r²SCAN predicts that Cu3Zn2Al [Cmmm] has a λ_dip (reflectance) of 660 nm and a reflectance at the dip of 41 %.
r²SCAN predicts that Ba2Pt6ZnGe [C2/m] has a λ_dip (reflectance) of 700 nm and a reflectance at the dip of 48 %.
r²SCAN gives Ga₂Cu₂MgY [P3̄m1, No. 164] a λ_dip (reflectance) of 400 nm and a reflectance at the dip of 43 %.
r²SCAN gives Ir₂MnZr [P4/mmm, No. 123] a λ_dip (reflectance) of 670 nm and a reflectance at the dip of 51 %.
r²SCAN gives Mg₃Y₃N [Fd3̄m, No. 227] a λ_dip (reflectance) of 510 nm and a reflectance at the dip of 43 %.
r²SCAN gives IrV₇ [I4/mmm, No. 139] a λ_dip (reflectance) of 450 nm and a reflectance at the dip of 53 %.
r²SCAN gives Cu₄PdHf [F4̄3m, No. 216] a λ_dip (reflectance) of 740 nm and a reflectance at the dip of 35 %.
r²SCAN predicts that Ni₅Sc₆ [Immm, No. 71] has a λ_dip (reflectance) of 520 nm and a reflectance at the dip of 37 %.
r2SCAN+rVV10 gives Zr₂KTe₆ [Amm2, No. 38] a λ_dip (reflectance) of 520 nm and a reflectance at the dip of 31 %.
r²SCAN gives ScPd6Sn [P4/mmm] a λ_dip (reflectance) of 580 nm and a reflectance at the dip of 56 %.
r²SCAN predicts that AlIr₂TaCa [I4̄m2, No. 119] has a λ_dip (reflectance) of 500 nm and a reflectance at the dip of 43 %.
r²SCAN predicts that Rh₂Se₃ [R3̄c, No. 167] has a λ_dip (reflectance) of 660 nm and a reflectance at the dip of 49 %.
r²SCAN gives SnHgLi₆ [R3̄m, No. 166] a λ_dip (reflectance) of 440 nm and a reflectance at the dip of 21 %.
r²SCAN predicts that InZnAgCa [F4̄3m, No. 216] has a λ_dip (reflectance) of 420 nm and a reflectance at the dip of 58 %.
r²SCAN gives Mg₇La₃Ge₄ [C2/m, No. 12] a λ_dip (reflectance) of 480 nm and a reflectance at the dip of 51 %.
r²SCAN predicts that Pt₂RhCr [P4/mmm, No. 123] has a λ_dip (reflectance) of 600 nm and a reflectance at the dip of 61 %.